Simulation summary

Q: What does TASK give for In$_2$Mg$_2$Te$_5$ in P$\bar{3}$m1?
A: The calculated E$_g$,dir^TASK − E$_g$,fund^TASK is 0.00 eV.

Task: estimate the TASK result for Bi4Se5S in C2/m.
Answer: calculated E$_g$,dir^TASK − E$_g$,fund^TASK 0.23 eV

Q: What does TASK give for Zn$_2$GeTe$_4$ in I$\bar{4}$?
A: The calculated E$_g$,dir^TASK − E$_g$,fund^TASK is 0.13 eV.

Q: What does TASK give for Zn$_2$Cd$_3$TeSe$_4$ in Imm2?
A: The calculated E$_g$,dir^TASK − E$_g$,fund^TASK is 0.00 eV.

Task: estimate the TASK result for Rb$_2$W$_3$O$_{12}$Te in P31c.
Answer: calculated E$_g$,dir^TASK − E$_g$,fund^TASK 0.00 eV

Task: estimate the TASK result for Ta$_4$Cu$_2$O$_{11}$ in C2/c.
Answer: calculated E$_g$,dir^TASK − E$_g$,fund^TASK 0.20 eV

Task: estimate the TASK result for InAgSiSe$_4$ in I$\bar{4}$.
Answer: calculated E$_g$,dir^TASK − E$_g$,fund^TASK 0.07 eV

Task: estimate the TASK result for pyrochlore Pt$_2$Ho$_2$O$_7$ (remark: 4f levels left out).
Answer: calculated E$_g$,dir^TASK − E$_g$,fund^TASK 0.41 eV

Q: What does TASK give for WTaAgO$_6$ in Ima2?
A: The calculated E$_g$,dir^TASK − E$_g$,fund^TASK is 0.28 eV.

Q: What does TASK give for CdBeSi$_2$P$_4$ in I$\bar{4}$?
A: The calculated E$_g$,dir^TASK − E$_g$,fund^TASK is 0.09 eV.

Task: estimate the TASK result for CaLiSb in Pnma.
Answer: calculated E$_g$,dir^TASK − E$_g$,fund^TASK 0.00 eV

Q: What does TASK give for Cr$_2$Sr$_5$N$_7$ in P$\bar{1}$?
A: The calculated E$_g$,dir^TASK − E$_g$,fund^TASK is 0.00 eV.

Task: estimate the TASK result for AlZnON in Pmc2$_1$.
Answer: calculated E$_g$,dir^TASK − E$_g$,fund^TASK 0.41 eV

Task: estimate the TASK result for MgZn4Se5 in Cmc21.
Answer: calculated E$_g$,dir^TASK − E$_g$,fund^TASK 0.00 eV

Task: estimate the TASK result for Sn$_3$Ba$_2$O$_8$ in C2/m.
Answer: calculated E$_g$,dir^TASK − E$_g$,fund^TASK 0.53 eV

Task: estimate the TASK result for Zn$_2$Si$_2$AsP$_3$ in C2.
Answer: calculated E$_g$,dir^TASK − E$_g$,fund^TASK 0.03 eV

Task: estimate the TASK result for β-GaNaO$_2$.
Answer: calculated E$_g$,dir^TASK − E$_g$,fund^TASK 0.00 eV

Q: What does TASK give for BeB2C2 in Pmmn?
A: The calculated E$_g$,dir^TASK − E$_g$,fund^TASK is 0.63 eV.

Q: What does TASK give for CaGaO(BO3) in Ccc2?
A: The calculated E$_g$,dir^TASK − E$_g$,fund^TASK is 0.08 eV.

Q: What does TASK give for zinc-blende GaSb in F$\bar{4}$3m?
A: The calculated E$_g$,dir^TASK − E$_g$,fund^TASK is 0.00 eV.

Q: What does TASK give for Na2ZnSnO4 in P2/m?
A: The calculated E$_g$,dir^TASK − E$_g$,fund^TASK is 0.03 eV.

Task: estimate the TASK result for K$_3$Nb$_3$O$_{12}$B$_2$ in P31m.
Answer: calculated E$_g$,dir^TASK − E$_g$,fund^TASK 0.00 eV

Q: What does TASK give for ScAgSe$_2$ in P3m1?
A: The calculated E$_g$,dir^TASK − E$_g$,fund^TASK is 0.44 eV.

Task: estimate the TASK result for ZnBe2S3 in Fdd2.
Answer: calculated E$_g$,dir^TASK − E$_g$,fund^TASK 0.00 eV

Q: What does TASK give for Nb$_2$SrO$_4$ in Pbcm?
A: The calculated E$_g$,dir^TASK − E$_g$,fund^TASK is 0.05 eV.

Task: estimate the TASK result for TiNaK$_2$OF$_5$ in I4mm.
Answer: calculated E$_g$,dir^TASK − E$_g$,fund^TASK 0.00 eV

Task: estimate the TASK result for MgZrN2 in I41/amd.
Answer: calculated E$_g$,dir^TASK − E$_g$,fund^TASK 0.00 eV

Task: estimate the TASK result for Janus SnSeS in P3m1.
Answer: calculated E$_g$,dir^TASK − E$_g$,fund^TASK 0.53 eV

Q: What does TASK give for Mg3Hg2Se5 in C2?
A: The calculated E$_g$,dir^TASK − E$_g$,fund^TASK is 0.00 eV.

Task: estimate the TASK result for In2Ga4O9 in C2/m.
Answer: calculated E$_g$,dir^TASK − E$_g$,fund^TASK 0.00 eV

Q: What does TASK give for InHg$_2$CuS$_4$ in Pmn2$_1$?
A: The calculated E$_g$,dir^TASK − E$_g$,fund^TASK is 0.00 eV.

Q: What does TASK give for zinc-blende BeSe?
A: The calculated E$_g$,dir^TASK − E$_g$,fund^TASK is 2.28 eV.